Computed values

We ran r2SCAN+rVV10 on amorphous silicon boron phosphorus oxide (B/(Si+B+P) = 0.25, P/(Si+B+P) = 0.18) (remark: a learned potential made the glass) and found that its harmonic heat capacity (500 K) is 1.01 J/(g K) and its harmonic heat capacity (600 K) is 1.08 J/(g K).
When amorphous titanium bismuth oxide (Bi/(Ti+Bi) = 0.38) is calculated with r2SCAN+rVV10 (remark: a learned potential made the glass), the harmonic heat capacity (100 K) is 0.170 J/(g K), the harmonic heat capacity (150 K) is 0.250 J/(g K), the harmonic heat capacity (200 K) is 0.311 J/(g K), the harmonic heat capacity (250 K) is 0.357 J/(g K), the harmonic heat capacity (300 K) is 0.389 J/(g K) and the harmonic heat capacity (400 K) is 0.431 J/(g K).
We ran r2SCAN+rVV10 on amorphous aluminum zirconium magnesium oxide (Zr/(Al+Zr+Mg) = 0.24, Mg/(Al+Zr+Mg) = 0.14) (remark: a learned potential made the glass; this method failed its lab check; its conductivities tend to be low) and found that its Allen-Feldman thermal conductivity (100 K) is 0.507 W/(m K), its Allen-Feldman thermal conductivity (150 K) is 0.776 W/(m K), its Allen-Feldman thermal conductivity (200 K) is 0.979 W/(m K), its Allen-Feldman thermal conductivity (250 K) is 1.13 W/(m K), its Allen-Feldman thermal conductivity (400 K) is 1.37 W/(m K) and its Allen-Feldman thermal conductivity (500 K) is 1.45 W/(m K).
When amorphous lanthanum hafnium niobium oxide (Hf/(La+Hf+Nb) = 0.28, Nb/(La+Hf+Nb) = 0.22) is calculated with r2SCAN with HSE06's shift (remark: a learned potential made the glass), the calculated Tauc gap is 4.787 eV and the refractive index at 633 nm is 2.078.
We ran r2SCAN+rVV10 on amorphous ZrHfON (23.1 at.% Zr, 14.2 at.% Hf, 38.9 at.% O and 23.8 at.% N) (remark: a learned potential made the glass; this method failed its lab check; its conductivities tend to be low) and found that its Allen-Feldman thermal conductivity (600 K) is 1.06 W/(m K).
We ran r2SCAN+rVV10 on amorphous (Ga0.57In0.43)2O3 (remark: a learned potential made the glass) and found that its electronic dielectric constant is 4.01 and its static dielectric constant is 15.0.
We ran r2SCAN+rVV10 on amorphous hafnium aluminum zirconium silicon oxide (Al/(Hf+Al+Zr+Si) = 0.25, Zr/(Hf+Al+Zr+Si) = 0.17, Si/(Hf+Al+Zr+Si) = 0.12) (remark: a learned potential made the glass; this method failed its lab check; its conductivities tend to be low) and found that its Allen-Feldman thermal conductivity (100 K) is 0.396 W/(m K), its Allen-Feldman thermal conductivity (150 K) is 0.568 W/(m K), its Allen-Feldman thermal conductivity (200 K) is 0.700 W/(m K), its Allen-Feldman thermal conductivity (250 K) is 0.798 W/(m K), its Allen-Feldman thermal conductivity (400 K) is 0.960 W/(m K) and its Allen-Feldman thermal conductivity (500 K) is 1.01 W/(m K).
When amorphous hafnium niobium titanium lanthanum oxide (Nb/(Hf+Nb+Ti+La) = 0.27, Ti/(Hf+Nb+Ti+La) = 0.23, La/(Hf+Nb+Ti+La) = 0.2) is calculated with r2SCAN+rVV10 (remark: a learned potential made the glass; this method failed its lab check; its conductivities tend to be low), the Allen-Feldman thermal conductivity (600 K) is 0.922 W/(m K).